{"compound": "Sr2RhN2", "space_group": "I4/mmm", "method": "DFT-r2SCAN", "Rh local moment [Bohr magnetons]": 0.43, "N local moment [Bohr magnetons]": 0.11}
{"compound": "C12H20CoN6O8S2", "space_group": "C2/m", "method": "r²SCAN+rVV10", "Co local moment [Bohr magnetons]": 2.60}
{"compound": "SrAmVO4", "space_group": "I4mm", "method": "r²SCAN+U", "Am local moment [Bohr magnetons]": 5.69, "V local moment [Bohr magnetons]": 1.27}
{"compound": "Cs3NpCl6", "space_group": "C2/m", "method": "r²SCAN+rVV10", "Np local moment [Bohr magnetons]": 3.68}
{"compound": "CsLiCrTe3", "space_group": "P21/m", "method": "r²SCAN+rVV10", "Cr local moment [Bohr magnetons]": 3.08}
{"compound": "K2NpCl6", "space_group": "C2/m", "method": "r²SCAN+rVV10", "Np local moment [Bohr magnetons]": 2.85}
{"compound": "RbAgCeBr5", "space_group": "C2/c", "method": "r²SCAN+U", "Ce local moment [Bohr magnetons]": 1.01}
{"compound": "bloedite-type Na2Fe(SO4)2·4H2O", "method": "r²SCAN+U", "Fe local moment [Bohr magnetons]": 3.50}
{"compound": "Y6RhSe5", "space_group": "C2/m", "method": "DFT-r2SCAN", "Rh local moment [Bohr magnetons]": -0.04}
{"compound": "ScMn4Ga8", "space_group": "I4/mmm", "method": "DFT-r2SCAN", "Sc local moment [Bohr magnetons]": -0.17, "Mn local moment [Bohr magnetons]": 2.74}
{"compound": "Na3Tl3CoF8", "space_group": "R-3m", "method": "r²SCAN+U", "Co local moment [Bohr magnetons]": 2.65}
{"compound": "Cs2LaCeS4", "space_group": "P-3m1", "method": "r²SCAN+rVV10", "Ce local moment [Bohr magnetons]": 1.00}